{"formula": "short-circuited Ru(0001)/Pca2_1-Hf0.5Zr0.5O2(111)/Ru(0001) heterostructure", "case": "8 cation planes thick, ordered alloy, hcp Ru strained to fit the film, abrupt single-domain model, polarization counted from cubic fluorite", "xc": "PBEsol on r2SCAN+rVV10 geometries", "remark": "the same calculation in r2SCAN+rVV10 missed its lab check; includes any change in the interface's bonding", "electron barrier with polarization pointing away from the electrode minus that with it pointing toward the electrode [eV]": -0.19}
{"formula": "a shorted capacitor of polar (Pca21) Hf0.5Zr0.5O2 (111) between Al(111) electrodes", "case": "6 cation planes thick, ordered alloy, fcc Al strained to fit the film, abrupt single-domain model, polarization counted from cubic fluorite", "xc": "TASK on r2SCAN+rVV10 geometries", "remark": "the same calculation in r2SCAN+rVV10 missed its lab check; includes any change in the interface's bonding", "electron barrier with polarization pointing away from the electrode minus that with it pointing toward the electrode [eV]": -0.11}
{"formula": "a shorted capacitor of polar (Pca21) Hf0.5Zr0.5O2 (001) between Mo(110) electrodes", "case": "6 cation planes thick, ordered alloy, bcc Mo strained to fit the film, abrupt single-domain model, polarization counted from cubic fluorite", "xc": "r2SCAN+rVV10", "remark": "this method missed its lab check; the film is so thin that its interfaces distort its middle; includes any change in the interface's bonding", "electron barrier with polarization pointing away from the electrode minus that with it pointing toward the electrode [eV]": 0.15, "electron barrier for polarization away from the electrode minus that for polarization toward it, with the difference scaled to a thick film [eV]": 0.16, "effective interfacial screening length [Å]": 0.013}
{"formula": "shorted PbTiO3 FeCAP (P4mm phase, (001) orientation) with MoO2-terminated SrMoO3(001) on both sides", "case": "17 cation planes thick, ending in PbO, cubic perovskite SrMoO3 strained to fit the film, abrupt single-domain model", "xc": "PBEsol with a finer k-mesh on r2SCAN+rVV10 geometries", "remark": "the same calculation in r2SCAN+rVV10 missed its lab check; sensitive to the k-mesh; carriers spilled into the film in r2SCAN+rVV10, so barriers and fields reflect a pinned band edge, not the interface; includes any change in the interface's bonding", "electron barrier with polarization pointing away from the electrode minus that with it pointing toward the electrode [eV]": 1.06}